Simulation summary

## cubic yttrium(III) oxide (space group Ia-3), F–N defect pair (F(O)–N(O)), charge +1, spin 1/2, about C1 symmetry, nucleus: F with 4 Y at 2.33 to 2.53 Å, part of the defect, 2.96 Å from the atom with the most spin
HSE results
remark: in a test radical the isotropic part was over 25% off the all-electron value
isotropic ¹⁹F hyperfine coupling a: -2.29 MHz
axial ¹⁹F hyperfine coupling b (A∥ = a + 2b): 3.05 MHz